Simulation summary

tetragonal Cu4NiRu in P4/mmm; HSEsol+SOC; cell volume per atom: 12 Å^3/atom